At the DFT (PBEsol) level, the (010) surface of Pt5PdGe3 [Amm2, No. 38] (11.8 Å film) shows a density of states within about 0.2 eV of the Fermi energy of 0.305 states/eV per atom.

According to DFT (r2SCAN), the (10-10) surface of C14 Mg2Y [P63/mmc] (15.6 Å film) has a density of states within about 0.2 eV of the Fermi energy of 0.940 states/eV per atom.